Computed values

trigonal MgNi₂O₃ (P3̄m1) by PET-OMat-S (machine-learned potential) => elastic constant C44 103.1 GPa, isotropic Poisson ratio (VRH) 0.256, polycrystalline longitudinal sound velocity 7.448 km s⁻¹, polycrystalline transverse sound velocity 4.265 km s⁻¹, θ_D from elastic constants 666.8 K
tetragonal InGa₂Sb₃ (I4̄m2) by DFT (PBE) (remark: doubtful) => elastic constant C44 28.24 GPa, isotropic Poisson ratio (VRH) 0.277, H_V (empirical estimate) 3.296 GPa, polycrystalline longitudinal sound velocity 3.660 km s⁻¹, polycrystalline transverse sound velocity 2.032 km s⁻¹, θ_D from elastic constants 211.3 K
tetragonal ordered Si₀.₇₅Sn₀.₂₅ (P4̄m2) by MACE-MPA-0 (machine-learned potential) => elastic constant C44 37.12 GPa, isotropic Poisson ratio (VRH) 0.312, H_V (empirical estimate) 4.807 GPa, polycrystalline longitudinal sound velocity 5.760 km s⁻¹, polycrystalline transverse sound velocity 3.010 km s⁻¹, θ_D from elastic constants 347.7 K
tetragonal PdCo₂Si₃ (P4mm) by SevenNet-l3i5 (machine-learned potential) (remark: doubtful: it relaxed to a cell whose proportions differ from the given one's by over 8%) => elastic constant C44 83.00 GPa